Calculated properties

1. 4H-SiC(0001̄) with one H per top C atom, after an uptake of 12.2 O nm⁻², reaction 1/2 O2(g) → O(surface), 0.98 nm² cell: RPBE//r²SCAN+rVV10 (remark: r2SCAN+rVV10 missed its lab check on metals; a rebuilt layer, which a real surface needn't reach; on the hexagonally stacked one of this polytype's two terraces) integral reaction energy at this coverage, averaged from zero coverage -2.62 eV, ΔEr averaged over the coverage interval starting at 6.1 nm⁻² and ending at this coverage -3.23 eV
2. ZrN (100) surface, bare before adsorption, with 19.1 × 10¹⁴ Cl atoms/cm² adsorbed, reaction 1/2 Cl2(g) → Cl(surface), 0.84 nm² cell: r²SCAN+rVV10 (remark: not checked against measurements; a rebuilt layer, which a real surface needn't reach; its electronic state is in doubt; the slab may be too thin) integral reaction energy at this coverage, averaged from zero coverage -2.50 eV, ΔEr averaged over the coverage interval starting at 14.3 nm⁻² and ending at this coverage -2.60 eV